Computed values

When Fe substituting for Ru in LaRuSbO6 (space group P312) (1 in 6) is calculated with r²SCAN, the total spin magnetic moment of the cell is 16 μ_B and the maximum local spin moment is 4.074 μ_B. We ran HSE06 on a neutral Ga vacancy (next to 3 As, 1 Ga, 1 In and 1 Sb) in InGa3AsSb3 (space group Cm) (32-atom cell, from the pure elements) (remark: doubtful: it includes the strain energy of another functional's geometry) and found that its ΔEf is 0.24 eV. When the (10-11) facet of Ag2Cu5 (space group R-3m, No. 166) (11.5 Å thick layer) is calculated with r2SCAN+SOC, the near-Fermi-level density of states (DOS, window half-width ≈ 0.2 eV) is 0.295 states/eV per atom. When ordered Mg0.25Hg0.25Zn0.5S (space group Cm, No. 8) is calculated with r2SCANh+SOC, the mean atomic volume is 21.7 Å³/atom. We ran AM05 on As substituting for Ge in LaPtGeSi (space group P21/m) (1 in 8) and found that its near-Fermi-level density of states (DOS, window half-width ≈ 0.4 eV) is 0.346 states/eV per atom. We ran r²SCAN on a B-for-O substitution (next to 1 Al and 2 W) in AlO4W (space group Cmmm, No. 65) (B doping level: 6.25%) and found that its near-Fermi-level density of states (DOS, window half-width ≈ 0.4 eV) is 0.129 states/eV per atom. We ran HSE06 on the (311) facet of Cu2O (space group Pn-3m, No. 224) (6.4 Å thick layer) and found that its calculated E_gap is 1.84 eV. Measurements on bulk Cu2O (cuprite, Pn-3m) find a band gap of 2.1 eV. We ran PBEsol+DMFT on a neutral missing Ni atom (next to 2 Au and 10 Ni) in AuNi8 (space group I4/mmm, No. 139) (27 atoms/cell) and found that its maximum long-time d-shell magnetic moment in the paramagnetic phase is 0.543 μ_B and its largest instantaneous d-shell magnetic moment is 1.046 μ_B. We ran EAM (force field) on CoCu4NiPt (space group C2/c, No. 15) and found that its compression modulus is 165 GPa. We ran r2SCAN-L on ordered K2LiAl0.5Ga0.5P2 (space group I222, No. 23) and found that its conduction-band effective mass is 0.71 m₀. When Al3NbPt3Ti (space group Pmm2, No. 25) is calculated with PBEsol, the compression modulus is 176 GPa. When the (11-20) surface of MgCdZnSe3 (space group P3m1) (4.2 Å film) is calculated with HSE06, the calculated E_gap is 3.35 eV. When the (11-20) facet of CuGaMn (space group P63/mmc, No. 194) (8.2 Å thick layer) is calculated with PBEsol, the net magnetization is 1.05 μB/atom. When CdLaMg (space group Cmcm, No. 63) is calculated with SCAN, the calculated E_gap is 0.00 eV. We ran PBE0 on Al2InN4Y (space group C2/m, No. 12) and found that its calculated E_gap is 3.74 eV. When Au2Ga2Y (space group I4/mmm, No. 139) is calculated with r2SCAN+SOC, the mean atomic volume is 19.6 Å³/atom.